First-principles data

Crystal & Symmetry & System & Theory & Remark & Result \\
\hline
Ga-Zn-O in the amorphous phase (Ga:Zn at. ratio 5:1) & - & O atom (of a hydroxyl; neighbours Ga at 1.99 Å (which has 5 O), Zn at 2.09 Å (5 O); H at 0.974 Å; 0.97 Å from the defect) at interstitial H (charge -1; as a hydroxyl; nearest metals Ga at 2.5 Å, Ga at 2.5 Å, Ga at 2.5 Å, Zn at 2.6 Å and Ga at 3.2 Å) & r2SCAN ΔSCF & a learned potential made the glass; metals trap two of the electrons; without the cell's charged background, about 0.2 eV higher per unit of positive charge & O 1s core-level binding energy shift relative to the O average in the defect-free film 0.60 eV \\
Mo3Al & Pm-3n & Si on Al's site, rich limits set by the pure elements or spontaneous vacancies, ignoring other compounds & RPBE on r2SCAN geometries & not checked against measurements & Si impurity formation energy in the Mo-rich limit, referenced to bulk Si -1.23 eV; Si impurity formation energy in the Al-rich limit, referenced to bulk Si -0.30 eV \\
4H-SiC & P63mc & Tc on Si's site, 4H polytype, charge 0, spin 1/2, on the quasi-cubic site of Si, about C1 symmetry, nucleus: Si with 4 C at 1.88 to 1.90 Å, 3.02 Å from the atom with the most spin & HSE06 & - & net unpaired spin inside the atomic Voronoi polyhedron 0.017 electrons; integrated s spin density inside the atomic PAW sphere 0.005 electrons; p-orbital spin population in the atom's PAW sphere 0.009 electrons; d-orbital spin population in the atom's PAW sphere 0.001 electrons \\
clean p(2×2)-reconstructed Si(100) surface with asymmetric (buckled) dimers after uptake of 13.5 F atoms/nm² & - & removal of one surface atom as SiF2(g), 1.18 nm^2 surface supercell & RPBE//r2SCAN+rVV10 & not checked against measurements; a rebuilt layer, which a real surface needn't reach; an upper bound & energy of removal at the most favourable site found, using surface ligands where any are needed 1.53 eV \\